DFT results

We ran PET-MAD-S 1.6 (machine-learned potential) on tetragonal As1 Ca1 F1 Rh1 (P4/nmm) and found that its lowest zone-center optical phonon frequency (negative if imaginary) is 88.45 1/cm.

When S substituting for O (4-fold site) in Mg2PdO4 (Cmmm) (12.5% S) is calculated with HSE06, the lattice parameter a is 5.914 Å, the lattice constant b is 8.942 Å, the length of lattice vector c is 3.020 Å, the mean dopant-site bond length (CN = 4) is 2.385 Å and the atomic volume change ΔΩ/Ω0 is 5.694 %.

We ran PET-OMAD-S (machine-learned potential) on the (11-20) face of trigonal Ba1 Ga2 Pt2 Sr1 (P-3m1) (film thickness 8.7 Å) and found that its surface formation energy is 0.79 J/m2.

When a neutral As vacancy (next to 2 Al and 2 Ga) in GaAlBAs3 (Imm2) (54-atom cell, from the pure elements) is calculated with r²SCAN (remark: doubtful), the energy of formation is 2.64 eV.

When monoclinic Cu4 Fe1 S1 Se3 (Cm) is calculated with GGA-PBEsol, the E_form is -0.19 eV per atom.

When the (010) surface of TlHClBr (Cm) (12.5 Å film) is calculated with optB88-vdW, the electron affinity is 2.49 eV.

We ran HSE06 on the point defect Au_Pt in tetragonal Ba1 Pt1 Ti1 (P4/nmm) (1 of 8 replaced) and found that its DOS near EF (about ±0.4 eV) is 0.887 states/eV per atom.

When the neutral point defect V_In (site 2 of 3) in monoclinic Cs1 In5 S8 (C2/m) (28-atom supercell, referenced to the pure elements) is calculated with r²SCAN, the energy of formation is 4.24 eV.

When the (1 0 1) face of scheelite-type zirconium orthogermanate (film thickness 13.3 Å) is calculated with SevenNet-0 (machine-learned potential), the surface formation energy is 1.30 J/m2.

We ran WC on the neutral point defect V_Cs (11-fold site) in rhombohedral Be1 Cs4 P2 (R-3m) (28-atom simulation cell) (remark: doubtful) and found that its M_tot per cell is 0.000 μ_B and its maximum atom-resolved spin moment is 0.000 μ_B.

When the (0 1 0) face of monoclinic Ca2 S6 Sn1 Zr1 (P21/c) (film thickness 10.5 Å) is calculated with GGA-PBEsol, the average nearest-neighbor distance ⟨dNN⟩ is 2.514 Å, the slab thickness between the outermost nuclei is 9.333 Å and the shortest interatomic distance d_min is 2.356 Å.

When a (100) film of PdAu2Sn6 (about 10 Å thick (on the ordered crystal's own axes), with Ge for the outermost Sn) is calculated with r²SCAN, the work function is 4.63 eV.